Calculated properties

compound	symmetry	functional	elastic Debye temperature [K]
Li4BaSb2	R-3m	DFT-PBEsol	280.1
Y2ZnTiO6	R-3	hybrid DFT (HSE06)	483.9